Calculated properties

[PET-MAD-S 1.6 (machine-learned potential)] ZrPt₅Sb in P4/mmm: elastic stiffness coefficient c44 = 48.10 GPa, Poisson's ratio (Hill) = 0.324, polycrystalline longitudinal sound velocity = 3.750 km/s, transverse sound velocity vt of the polycrystalline aggregate = 1.915 km/s, ΘD (elastic) = 244.4 K